Calculated properties

SrN₆ [Fddd] by r2SCAN shifted to the HSE06 gap -> lowest photon energy with direct absorption coefficient α_dir ≥ 1 μm⁻¹ 5.34 eV, theoretical energy difference ΔE (absorption onset minus band gap) 0.38 eV, lowest photon energy with direct absorption coefficient α_dir ≥ 10 μm⁻¹ 5.52 eV, optical absorption coefficient for vertical transitions at a wavelength of 589 nm 0.00 per μm, photovoltaic efficiency limit of a 0.5 μm film from direct optical transitions 0.0 %
SnCdCl₄ [P2/m] by r2SCAN+rVV10 shifted to the HSE06 gap -> lowest photon energy with direct absorption coefficient α_dir ≥ 1 μm⁻¹ 4.03 eV, theoretical energy difference ΔE (absorption onset minus band gap) 0.30 eV, lowest photon energy with direct absorption coefficient α_dir ≥ 10 μm⁻¹ 4.35 eV, optical absorption coefficient for vertical transitions at a wavelength of 589 nm 0.00 per μm, photovoltaic efficiency limit of a 0.5 μm film from direct optical transitions 0.0 %
CH₃CeO₇S [P4₁] by r2SCAN+U shifted to the HSE06 gap -> lowest photon energy with direct absorption coefficient α_dir ≥ 1 μm⁻¹ 5.39 eV, theoretical energy difference ΔE (absorption onset minus band gap) 0.73 eV, lowest photon energy with direct absorption coefficient α_dir ≥ 10 μm⁻¹ 7.23 eV, optical absorption coefficient for vertical transitions at a wavelength of 589 nm 0.00 per μm, photovoltaic efficiency limit of a 0.5 μm film from direct optical transitions 0.0 %
ZnSr₂F₆ [Cmce] by r2SCAN shifted to the HSE06 gap -> lowest photon energy with direct absorption coefficient α_dir ≥ 1 μm⁻¹ 8.20 eV, theoretical energy difference ΔE (absorption onset minus band gap) 0.95 eV, lowest photon energy with direct absorption coefficient α_dir ≥ 10 μm⁻¹ 8.87 eV, optical absorption coefficient for vertical transitions at a wavelength of 589 nm 0.00 per μm, photovoltaic efficiency limit of a 0.5 μm film from direct optical transitions 0.0 %
HfSe₂O₈ [P3̄m1] by r2SCAN+rVV10 shifted to the HSE06 gap -> lowest photon energy with direct absorption coefficient α_dir ≥ 1 μm⁻¹ 6.32 eV, theoretical energy difference ΔE (absorption onset minus band gap) 0.42 eV, lowest photon energy with direct absorption coefficient α_dir ≥ 10 μm⁻¹ 6.86 eV, optical absorption coefficient for vertical transitions at a wavelength of 589 nm 0.00 per μm, photovoltaic efficiency limit of a 0.5 μm film from direct optical transitions 0.0 %
C23H32O6 [P1] by r2SCAN+rVV10 shifted to the HSE06 gap -> lowest photon energy with direct absorption coefficient α_dir ≥ 1 μm⁻¹ 4.80 eV, theoretical energy difference ΔE (absorption onset minus band gap) 0.03 eV, lowest photon energy with direct absorption coefficient α_dir ≥ 10 μm⁻¹ 5.23 eV, optical absorption coefficient for vertical transitions at a wavelength of 589 nm 0.00 per μm, photovoltaic efficiency limit of a 0.5 μm film from direct optical transitions 0.0 %
GaGd₄SbS₉ [Aea2] by r2SCAN shifted to the HSE06 gap -> lowest photon energy with direct absorption coefficient α_dir ≥ 1 μm⁻¹ 3.20 eV, theoretical energy difference ΔE (absorption onset minus band gap) 0.09 eV, lowest photon energy with direct absorption coefficient α_dir ≥ 10 μm⁻¹ 3.39 eV, optical absorption coefficient for vertical transitions at a wavelength of 589 nm 0.00 per μm, photovoltaic efficiency limit of a 0.5 μm film from direct optical transitions 2.7 %
Nb₂SrO₆ [Pbam] by r2SCAN shifted to the HSE06 gap -> lowest photon energy with direct absorption coefficient α_dir ≥ 1 μm⁻¹ 4.80 eV, theoretical energy difference ΔE (absorption onset minus band gap) 0.68 eV, lowest photon energy with direct absorption coefficient α_dir ≥ 10 μm⁻¹ 5.06 eV, optical absorption coefficient for vertical transitions at a wavelength of 589 nm 0.00 per μm, photovoltaic efficiency limit of a 0.5 μm film from direct optical transitions 0.0 %
RbBiSe₂O₈ [P3̄] by r2SCAN shifted to the HSE06 gap+SOC -> lowest photon energy with direct absorption coefficient α_dir ≥ 1 μm⁻¹ 4.45 eV, theoretical energy difference ΔE (absorption onset minus band gap) 0.06 eV, lowest photon energy with direct absorption coefficient α_dir ≥ 10 μm⁻¹ 4.54 eV, optical absorption coefficient for vertical transitions at a wavelength of 589 nm 0.00 per μm, photovoltaic efficiency limit of a 0.5 μm film from direct optical transitions 0.0 %
Li₅SbS₃I₂ [Pnnm] by r2SCAN shifted to the HSE06 gap -> lowest photon energy with direct absorption coefficient α_dir ≥ 1 μm⁻¹ 3.51 eV, theoretical energy difference ΔE (absorption onset minus band gap) 0.09 eV, lowest photon energy with direct absorption coefficient α_dir ≥ 10 μm⁻¹ 4.27 eV, optical absorption coefficient for vertical transitions at a wavelength of 589 nm 0.00 per μm, photovoltaic efficiency limit of a 0.5 μm film from direct optical transitions 1.2 %
NH4Al(BH4)4 [Fddd] by r2SCAN+rVV10 shifted to the HSE06 gap -> lowest photon energy with direct absorption coefficient α_dir ≥ 1 μm⁻¹ 8.30 eV, theoretical energy difference ΔE (absorption onset minus band gap) 0.29 eV, lowest photon energy with direct absorption coefficient α_dir ≥ 10 μm⁻¹ 8.50 eV, optical absorption coefficient for vertical transitions at a wavelength of 589 nm 0.00 per μm, photovoltaic efficiency limit of a 0.5 μm film from direct optical transitions 0.0 %
K5TlCl6 [C2/m] by r2SCAN shifted to the HSE06 gap+SOC -> lowest photon energy with direct absorption coefficient α_dir ≥ 1 μm⁻¹ 5.10 eV, theoretical energy difference ΔE (absorption onset minus band gap) 0.00 eV, lowest photon energy with direct absorption coefficient α_dir ≥ 10 μm⁻¹ 5.13 eV, optical absorption coefficient for vertical transitions at a wavelength of 589 nm 0.00 per μm, photovoltaic efficiency limit of a 0.5 μm film from direct optical transitions 0.0 %
NpCs₆O₆ [R3̄] by r2SCAN shifted to the HSE06 gap -> lowest photon energy with direct absorption coefficient α_dir ≥ 1 μm⁻¹ 4.71 eV, theoretical energy difference ΔE (absorption onset minus band gap) 1.26 eV, lowest photon energy with direct absorption coefficient α_dir ≥ 10 μm⁻¹ 5.09 eV, optical absorption coefficient for vertical transitions at a wavelength of 589 nm 0.00 per μm, photovoltaic efficiency limit of a 0.5 μm film from direct optical transitions 0.0 %
Cs7Fe4F15 [P21/c] by r2SCAN+U shifted to the HSE06 gap -> lowest photon energy with direct absorption coefficient α_dir ≥ 1 μm⁻¹ 3.77 eV, theoretical energy difference ΔE (absorption onset minus band gap) 0.34 eV, lowest photon energy with direct absorption coefficient α_dir ≥ 10 μm⁻¹ 7.72 eV, optical absorption coefficient for vertical transitions at a wavelength of 589 nm 0.00 per μm, photovoltaic efficiency limit of a 0.5 μm film from direct optical transitions 0.2 %
GaPuO4(OH)2 [P-1] by r2SCAN shifted to the HSE06 gap -> lowest photon energy with direct absorption coefficient α_dir ≥ 1 μm⁻¹ 3.07 eV, theoretical energy difference ΔE (absorption onset minus band gap) 0.21 eV, lowest photon energy with direct absorption coefficient α_dir ≥ 10 μm⁻¹ 3.49 eV, optical absorption coefficient for vertical transitions at a wavelength of 589 nm 0.00 per μm, photovoltaic efficiency limit of a 0.5 μm film from direct optical transitions 4.0 %
BaSeO₄ [Pnma] by r2SCAN shifted to the HSE06 gap -> lowest photon energy with direct absorption coefficient α_dir ≥ 1 μm⁻¹ 6.74 eV, theoretical energy difference ΔE (absorption onset minus band gap) 0.58 eV, lowest photon energy with direct absorption coefficient α_dir ≥ 10 μm⁻¹ 7.09 eV, optical absorption coefficient for vertical transitions at a wavelength of 589 nm 0.00 per μm, photovoltaic efficiency limit of a 0.5 μm film from direct optical transitions 0.0 %
AuMgF₅ [P1̄] by r2SCAN shifted to the HSE06 gap -> lowest photon energy with direct absorption coefficient α_dir ≥ 1 μm⁻¹ 4.58 eV, theoretical energy difference ΔE (absorption onset minus band gap) 0.13 eV, lowest photon energy with direct absorption coefficient α_dir ≥ 10 μm⁻¹ 5.01 eV, optical absorption coefficient for vertical transitions at a wavelength of 589 nm 0.00 per μm, photovoltaic efficiency limit of a 0.5 μm film from direct optical transitions 0.0 %
Cs2Nb3O5Cl7 [C2/c] by r2SCAN+rVV10 shifted to the HSE06 gap -> lowest photon energy with direct absorption coefficient α_dir ≥ 1 μm⁻¹ 3.79 eV, theoretical energy difference ΔE (absorption onset minus band gap) 0.08 eV, lowest photon energy with direct absorption coefficient α_dir ≥ 10 μm⁻¹ 4.01 eV, optical absorption coefficient for vertical transitions at a wavelength of 589 nm 0.00 per μm, photovoltaic efficiency limit of a 0.5 μm film from direct optical transitions 0.3 %
KTlPb2Cl6 [R3] by r2SCAN+rVV10 shifted to the HSE06 gap -> lowest photon energy with direct absorption coefficient α_dir ≥ 1 μm⁻¹ 4.21 eV, theoretical energy difference ΔE (absorption onset minus band gap) 0.08 eV, lowest photon energy with direct absorption coefficient α_dir ≥ 10 μm⁻¹ 4.40 eV, optical absorption coefficient for vertical transitions at a wavelength of 589 nm 0.00 per μm, photovoltaic efficiency limit of a 0.5 μm film from direct optical transitions 0.0 %
h-FeTmO₃ by r2SCAN+U shifted to the HSE06 gap (remark: 4f levels left out) -> lowest photon energy with direct absorption coefficient α_dir ≥ 1 μm⁻¹ 3.05 eV, theoretical energy difference ΔE (absorption onset minus band gap) 0.01 eV, lowest photon energy with direct absorption coefficient α_dir ≥ 10 μm⁻¹ 3.13 eV, optical absorption coefficient for vertical transitions at a wavelength of 589 nm 0.00 per μm, photovoltaic efficiency limit of a 0.5 μm film from direct optical transitions 4.0 %
PbCdB₂O₆ [R3̄] by r2SCAN shifted to the HSE06 gap -> lowest photon energy with direct absorption coefficient α_dir ≥ 1 μm⁻¹ 3.53 eV, theoretical energy difference ΔE (absorption onset minus band gap) 0.71 eV, lowest photon energy with direct absorption coefficient α_dir ≥ 10 μm⁻¹ 4.14 eV, optical absorption coefficient for vertical transitions at a wavelength of 589 nm 0.00 per μm, photovoltaic efficiency limit of a 0.5 μm film from direct optical transitions 0.9 %
SmPm₃Na₄S₈ [R3̄m] by r2SCAN shifted to the HSE06 gap (remark: 4f levels left out) -> lowest photon energy with direct absorption coefficient α_dir ≥ 1 μm⁻¹ 3.71 eV, theoretical energy difference ΔE (absorption onset minus band gap) 0.62 eV, lowest photon energy with direct absorption coefficient α_dir ≥ 10 μm⁻¹ 3.77 eV, optical absorption coefficient for vertical transitions at a wavelength of 589 nm 0.00 per μm, photovoltaic efficiency limit of a 0.5 μm film from direct optical transitions 0.4 %
PtSr₂TeO₆ [C2/m] by r2SCAN shifted to the HSE06 gap -> lowest photon energy with direct absorption coefficient α_dir ≥ 1 μm⁻¹ 3.85 eV, theoretical energy difference ΔE (absorption onset minus band gap) 0.61 eV, lowest photon energy with direct absorption coefficient α_dir ≥ 10 μm⁻¹ 4.53 eV, optical absorption coefficient for vertical transitions at a wavelength of 589 nm 0.00 per μm, photovoltaic efficiency limit of a 0.5 μm film from direct optical transitions 0.5 %
C7H6Cl2OS [P212121] by r2SCAN+rVV10 shifted to the HSE06 gap -> lowest photon energy with direct absorption coefficient α_dir ≥ 1 μm⁻¹ 4.53 eV, theoretical energy difference ΔE (absorption onset minus band gap) 0.07 eV, lowest photon energy with direct absorption coefficient α_dir ≥ 10 μm⁻¹ 4.60 eV, optical absorption coefficient for vertical transitions at a wavelength of 589 nm 0.00 per μm, photovoltaic efficiency limit of a 0.5 μm film from direct optical transitions 0.0 %
YbAl2S4 [Cccm] by r2SCAN shifted to the HSE06 gap+SOC -> lowest photon energy with direct absorption coefficient α_dir ≥ 1 μm⁻¹ 2.81 eV, theoretical energy difference ΔE (absorption onset minus band gap) 0.05 eV, lowest photon energy with direct absorption coefficient α_dir ≥ 10 μm⁻¹ 3.19 eV, optical absorption coefficient for vertical transitions at a wavelength of 589 nm 0.00 per μm, photovoltaic efficiency limit of a 0.5 μm film from direct optical transitions 6.7 %
Ca3N2 [P-3m1] by r2SCAN shifted to the HSE06 gap -> lowest photon energy with direct absorption coefficient α_dir ≥ 1 μm⁻¹ 2.98 eV, theoretical energy difference ΔE (absorption onset minus band gap) 0.16 eV, lowest photon energy with direct absorption coefficient α_dir ≥ 10 μm⁻¹ 3.10 eV, optical absorption coefficient for vertical transitions at a wavelength of 589 nm 0.00 per μm, photovoltaic efficiency limit of a 0.5 μm film from direct optical transitions 4.6 %
Li3MnSbO6 [C2] by r2SCAN+U shifted to the HSE06 gap -> lowest photon energy with direct absorption coefficient α_dir ≥ 1 μm⁻¹ 4.33 eV, theoretical energy difference ΔE (absorption onset minus band gap) 0.12 eV, lowest photon energy with direct absorption coefficient α_dir ≥ 10 μm⁻¹ 4.54 eV, optical absorption coefficient for vertical transitions at a wavelength of 589 nm 0.00 per μm, photovoltaic efficiency limit of a 0.5 μm film from direct optical transitions 0.0 %
Al₃TlK₂F₁₂ [R3̄m] by r2SCAN shifted to the HSE06 gap -> lowest photon energy with direct absorption coefficient α_dir ≥ 1 μm⁻¹ 6.84 eV, theoretical energy difference ΔE (absorption onset minus band gap) 0.10 eV, lowest photon energy with direct absorption coefficient α_dir ≥ 10 μm⁻¹ 6.86 eV, optical absorption coefficient for vertical transitions at a wavelength of 589 nm 0.00 per μm, photovoltaic efficiency limit of a 0.5 μm film from direct optical transitions 0.0 %
CsVO(PO4) [P212121] by r2SCAN+U shifted to the HSE06 gap -> lowest photon energy with direct absorption coefficient α_dir ≥ 1 μm⁻¹ 4.43 eV, theoretical energy difference ΔE (absorption onset minus band gap) 0.06 eV, lowest photon energy with direct absorption coefficient α_dir ≥ 10 μm⁻¹ 6.43 eV, optical absorption coefficient for vertical transitions at a wavelength of 589 nm 0.00 per μm, photovoltaic efficiency limit of a 0.5 μm film from direct optical transitions 0.0 %
Ac₂P₃N₇ [C2/c] by r2SCAN shifted to the HSE06 gap -> lowest photon energy with direct absorption coefficient α_dir ≥ 1 μm⁻¹ 4.60 eV, theoretical energy difference ΔE (absorption onset minus band gap) 0.37 eV, lowest photon energy with direct absorption coefficient α_dir ≥ 10 μm⁻¹ 5.10 eV, optical absorption coefficient for vertical transitions at a wavelength of 589 nm 0.00 per μm, photovoltaic efficiency limit of a 0.5 μm film from direct optical transitions 0.0 %
MnBiSrSbO₆ [Pc] by r2SCAN+U shifted to the HSE06 gap -> lowest photon energy with direct absorption coefficient α_dir ≥ 1 μm⁻¹ 3.90 eV, theoretical energy difference ΔE (absorption onset minus band gap) 0.19 eV, lowest photon energy with direct absorption coefficient α_dir ≥ 10 μm⁻¹ 4.18 eV, optical absorption coefficient for vertical transitions at a wavelength of 589 nm 0.00 per μm, photovoltaic efficiency limit of a 0.5 μm film from direct optical transitions 0.1 %
Cu₃Se₂O₆Br₂ [C2/m] by r2SCAN+rVV10 shifted to the HSE06 gap -> lowest photon energy with direct absorption coefficient α_dir ≥ 1 μm⁻¹ 2.96 eV, theoretical energy difference ΔE (absorption onset minus band gap) 0.24 eV, lowest photon energy with direct absorption coefficient α_dir ≥ 10 μm⁻¹ 3.02 eV, optical absorption coefficient for vertical transitions at a wavelength of 589 nm 0.00 per μm, photovoltaic efficiency limit of a 0.5 μm film from direct optical transitions 4.9 %